a hexagonal ZnO (10-10)/trigonal Li2CeN2 (0001) junction was studied in r²SCAN+rVV10 with HSE06 band edges, where its valence band discontinuity ΔEv (positive if higher in ZnO) equals -1.30 eV and its conduction band discontinuity ΔEc (positive if higher in ZnO) equals -1.46 eV.

Rh (111) on a MoB (110) substrate was studied in r²SCAN+rVV10 (remark: this method failed its lab check), where its work of separation equals 4.64 J m-2, its adhesion work (no more than twice the surface energy of the metal) equals 4.64 J m-2 and its angle of contact equals 42 deg.

Within r²SCAN+rVV10, orthorhombic Nb5B6 (010) on a cubic SrPd2 (110) substrate is found to have a work of separation of 3.20 J m-2, a minimum interfacial distance of 2.52 Å and a work function difference (Nb5B6 minus SrPd2) of 0.65 eV.

Within r²SCAN+rVV10 with HSE06 band edges, a rhombohedral ZnPtF6 (01-12)/HfO2 (010) (Pbca) junction is found to have a valence band discontinuity ΔEv (positive if higher in ZnPtF6) of -0.29 eV and a conduction band discontinuity ΔEc (positive if higher in ZnPtF6) of -2.03 eV.